Simulation summary

PBEsol on HSE06 geometries gives Y on Al's site next to a vacancy of N in wurtzite AlN (P63mc) (charge -1, spin 1, about Cs symmetry, nucleus: N with 4 Al at 1.91 to 1.95 Å and 1 Y at 2.89 Å, 2.89 Å from the atom with the most spin) (remark: the ground state is unsure) an isotropic ¹⁴N hfcc of 9.08 MHz, a ¹⁴N dipolar HFCC A_dip (A∥ = A_iso + 2A_dip) of 0.82 MHz, a ¹⁴N nuclear quadrupole coupling constant of 0.42 MHz and a spin density integrated over the atom's Voronoi cell of 0.055 electrons.